DFT results

r²SCAN shifted to the HSE06 gap predicts that BaFMgP (P4/nmm) has a calculated optical absorption onset relative to E$_g$ of 0.68 eV, a threshold energy for direct absorption of 10 per micrometer of 3.82 eV, a direct-transition absorption coefficient α(589 nm) of 0.00 per μm and an ideal solar cell efficiency for a 0.5 μm thick absorber with direct absorption only of 3.3 %.
r²SCAN+rVV10 gives C$_{17}$H$_{14}$Cl$_2$O$_4$ (P$\bar{1}$) an occupation n_2p per C atom of 2.7, a normalized first moment of the occupied C 2p projected density of states about the VBM of -4.44 eV, an occupation n_1s per H atom of 0.7, a normalized first moment of the occupied H 1s projected density of states about the VBM of -5.21 eV, an occupation n_2p per O atom of 4.4 and a normalized first moment of the occupied O 2p projected density of states about the VBM of -4.71 eV.
r²SCAN+rVV10 predicts that MoSe$_6$Te$_2$W$_3$ (P$\bar{6}$m2) has a volume per atom of 21.8 Å³/atom.
r²SCAN gives Al$_2$Fe$_3$Mn (Cmmm) a ρλ along the worst axis of 18.8 ×10⁻¹⁶ Ω m² and a current spin polarisation P of 42 %.
HSE gives Cs$_4$O$_{13}$U$_2$V$_2$ (Pmmn) a calculated minimum vertical gap between the valence and conduction bands of 3.96 eV, a calculated E$_{gap}$ with SO coupling of 3.42 eV and a calculated lowest direct bandgap including spin-orbit interaction of 3.42 eV.
r²SCAN predicts that HfZn$_2$Zr (Fm$\bar{3}$m) has a rigidity modulus of 53.4 GPa, a tensile modulus of 140 GPa, a transverse contraction ratio of 0.31, a calculated density of 9.24 g/cc, a K of 120 GPa and a universal anisotropy index A^U of 1.7.
r²SCAN+U predicts that Co$_2$O$_{24}$P$_6$Ti$_3$W (R3) has a W magnetic moment of -1.41 μB.
r²SCAN predicts that Al$_4$Cu$_3$GaY$_2$ (P$\bar{4}$m2) has an unscreened Drude plasma frequency ħω_p of 5.24 eV, a lowest unscreened intraband plasma energy over electric-field directions of 4.34 eV, a lowest-energy plasmon of 14.17 eV, a solar absorptivity of the opaque material of 40 %, a fraction of daylight transmitted by a 10-nm-thick film of 26 % and a hyperbolic window width of 0.00 eV.
r²SCAN predicts that InN$_2$Y$_3$ (P6$_3$/mmc) has an Y 4d projected DOS at the Fermi level (states/eV per Y atom) of 0.48, an In 5s projected DOS at the Fermi level (states/eV per In atom) of 0.043, an In 5p projected DOS at the Fermi level (states/eV per In atom) of 0.34 and a N 2p projected DOS at the Fermi level (states/eV per N atom) of 0.030.
r²SCAN predicts that Ga$_2$NiYb (Cmcm) has an elastic modulus c$_{11}$ of 157 GPa, an elastic modulus c$_{12}$ of 61.1 GPa, an elastic modulus c$_{13}$ of 83.7 GPa, an elastic modulus c$_{22}$ of 98.4 GPa, an elastic modulus c$_{23}$ of 43.6 GPa and an elastic modulus c$_{33}$ of 130 GPa.
r²SCAN predicts that BaCu2CoSe4 (Ama2) has a ρλ along the worst axis of 44.6 ×10⁻¹⁶ Ω m² and a current spin polarisation P of 55 %.
r²SCAN predicts that Mo$_2$NbW (P4/mmm) has a N(E$_F$) with SOC of 0.41 per eV per atom.
r²SCAN gives CuIn$_3$Sr (I4mm) an elastic modulus c$_{11}$ of 91.0 GPa, an elastic modulus c$_{12}$ of 19.3 GPa, an elastic modulus c$_{13}$ of 44.8 GPa, an elastic modulus c$_{33}$ of 80.1 GPa, an elastic modulus c$_{44}$ of 29.7 GPa and an elastic modulus c$_{66}$ of 27.8 GPa.
r²SCAN predicts that AlBa$_2$NbS$_6$ (R$\bar{3}$m) has a calculated band gap E$_g$ of 0.38 eV.
r²SCAN predicts that AgLa$_2$Pd$_3$Sn$_4$ (P$\bar{4}$m2) has a rigidity modulus of 28.6 GPa, a tensile modulus of 78.1 GPa, a transverse contraction ratio of 0.36, a calculated density of 8.48 g/cc, a K of 95.0 GPa and a universal anisotropy index A^U of 0.35.
r²SCAN gives BiCa$_4$In (P4/mmm) a mean Bader charge on calcium atoms of 1.32 e, a mean Bader charge on indium atoms of -3.04 e and a mean Bader charge on bismuth atoms of -2.26 e.